{"formula": "Nb-doped m-Hf0.5Zr0.5O2 (space group P21/c), 12.5% Nb and 3.12% charge-compensating vacancies on the cation sites", "case": "unstressed, disorder represented by a single Zr14Hf13Nb4O64 quasirandom cell", "xc": "GGA-PBEsol", "remark": "not checked against measurements", "energy difference from the polar Pca2_1 phase, E − E(Pca2_1) [meV per formula unit]": -64.5}
{"formula": "Ce-substituted ZrO2 (monoclinic, P21/c) with a Ce cation fraction of 6.25%", "case": "unstressed, disorder represented by a single Zr30Ce2O64 quasirandom cell", "xc": "GGA-PBEsol", "remark": "not checked against measurements", "energy difference from the polar Pca2_1 phase, E − E(Pca2_1) [meV per formula unit]": -39.4}
{"formula": "Lu/Nb co-doped tetragonal ZrO2 (P42/nmc) with 6.25% Lu and 6.25% Nb on the cation sites", "case": "unstressed, disorder represented by a single Zr28Lu2Nb2O64 quasirandom cell", "xc": "r2SCAN+rVV10", "remark": "this method missed its lab check", "energy difference from the polar Pca2_1 phase, E − E(Pca2_1) [meV per formula unit]": 17.3}
{"formula": "antipolar orthorhombic (Pbca) HfO2 with Ta on 6.25% of the cation sites and N on 3.12% of the anion sites", "case": "stress-free, one quasi-random Hf30Ta2O62N2 cell", "xc": "r2SCAN+rVV10", "remark": "not checked against measurements", "energy difference from the polar Pca2_1 phase, E − E(Pca2_1) [meV per formula unit]": -18.4}
{"formula": "Pbca-phase Hf0.5Zr0.5O2:Ge (Ge on 6.25% of cation sites) containing uncompensated vacancies on 3.12% of O sites", "case": "unstressed, disorder represented by a single Hf15Zr15Ge2O62 quasirandom cell", "xc": "LDA", "remark": "not checked against measurements", "energy difference from the polar Pca2_1 phase, E − E(Pca2_1) [meV per formula unit]": -10.2}
{"formula": "monoclinic (P21/c) HfO2 with Gd on 12.5% of the cation sites and compensating vacancies on 3.12% of the O sites", "case": "stress-free, one quasi-random Hf28Gd4O62 cell", "xc": "GGA-PBEsol", "remark": "not checked against measurements", "energy difference from the polar Pca2_1 phase, E − E(Pca2_1) [meV per formula unit]": -30.5}
{"formula": "non-polar orthorhombic (Pbcn) HfO2 with Zr on 50% of the cation sites, with the dopants filling adjacent cation planes in turn, normal to the polar phase's a axis", "case": "fully relaxed Hf16Zr16O64 supercell", "xc": "LDA", "remark": "not checked against measurements", "energy difference from the polar Pca2_1 phase, E − E(Pca2_1) [meV per formula unit]": 144.5}